{"formula": "CrBaF5", "sg": "P2_12_12_1", "case": "(110) surface plane, a half-occupied layer of F termination above a half-occupied layer of F and F", "xc": "r²SCAN+U", "vertical relaxation of surface fluorine (negative towards the centre of the slab) [angstrom]": -0.12}
{"formula": "C3H6KO7P", "sg": "P2_12_12_1", "case": "(101) surface plane, H (out of KH) termination above H (out of HC), HO2 (out of KHO3), KO (out of KHO3), O, C (out of HC), P, C, H, K (out of KH) and H, from the bulk band edges", "xc": "DFT-HSE06", "VBM depth below vacuum [eV]": 6.60}